DFT results

According to LDA, a (001)-oriented rock-salt InN surface in #225 (16.3 Å film) (remark: doubtful) has a DOS within ~0.2 eV of EF of 0.070 states/eV per atom.